Calculated properties

AgTaS2 (space group P63/mmc) by DFT-r2SCAN (remark: metallic, and in good metals electrons carry most of the heat) => bulk-to-shear modulus ratio 2.79, longitudinal wave velocity 4.43 km/s, transverse wave speed c<sub>T</sub> 2.18 km/s, mean sound speed 2.45 km/s, Debye temperature T<sub>D</sub> 274 K, minimal lattice thermal conductivity (k<sub>min</sub>) 0.69 W/m-K
Nb<sub>6</sub>InSn (space group Pm-3, No. 200) by DFT-r2SCAN (remark: metallic, and in good metals electrons carry most of the heat) => bulk-to-shear modulus ratio 9.89, longitudinal wave velocity 4.64 km/s, transverse wave speed c<sub>T</sub> 1.38 km/s, mean sound speed 1.58 km/s, Debye temperature T<sub>D</sub> 177 K, minimal lattice thermal conductivity (k<sub>min</sub>) 0.59 W/m-K
Pt<sub>6</sub>B (space group Fddd, No. 70) by DFT-r2SCAN (remark: metallic, and in good metals electrons carry most of the heat) => bulk-to-shear modulus ratio 7.41, longitudinal wave velocity 3.88 km/s, transverse wave speed c<sub>T</sub> 1.31 km/s, mean sound speed 1.49 km/s, Debye temperature T<sub>D</sub> 183 K, minimal lattice thermal conductivity (k<sub>min</sub>) 0.61 W/m-K
Zr<sub>3</sub>Ta<sub>3</sub>N (space group Fd-3m, No. 227) by DFT-r2SCAN (remark: metallic, and in good metals electrons carry most of the heat) => bulk-to-shear modulus ratio 2.87, longitudinal wave velocity 4.63 km/s, transverse wave speed c<sub>T</sub> 2.26 km/s, mean sound speed 2.53 km/s, Debye temperature T<sub>D</sub> 288 K, minimal lattice thermal conductivity (k<sub>min</sub>) 0.74 W/m-K